First-principles data

Formula, Symmetry, Method, Remark, Reciprocal of the direction-averaged inverse hole effective mass [m₀]
orthorhombic PdCaO3, "Cmcm, no. 63", r2SCAN, -, 2.159
RhGaBr6, C2, rVV10, doubtful, 1.708
Be2HgZnSe4, P3m1, MGGAC, -, 0.502
monoclinic Zn2HgCdTe4, "Cm, no. 8", TASK, -, 0.223